{"compound": "half-Heusler MgCuSn", "system": "(1 1 0)-oriented surface, slab thickness = 11.0 Å", "method": "DFT-PBE", "average nearest-neighbor distance [Å]": 2.671, "z_max − z_min of the slab's atomic positions [Å]": 8.968, "minimum interatomic distance [Å]": 2.620}
{"compound": "Ba4GeBr4", "space_group": "P-43m", "system": "S substituting for Br (site 2 of 2), 6.25% S", "method": "DFT-PBEsol", "lattice parameter a [Å]": 7.420, "mean dopant-site bond length (CN = 4) [Å]": 2.975, "change in average atomic volume [%]": -0.408}